Calculated properties

We ran r2SCAN+rVV10 on Pr-substituted m-phase HfO2 (P21/c) with a Pr cation fraction of 18.8% and a compensating O-vacancy fraction of 4.69% (fully relaxed Hf26Pr6O61 supercell, one special quasi-random structure) and found that its ECN of Pr is 6.5, its average bond length of Pr is 2.369 angstrom, its ECN of Hf is 6.3, its average bond length of Hf is 2.119 angstrom, its ECN of O is 3.2 and its average bond length of O is 2.141 angstrom.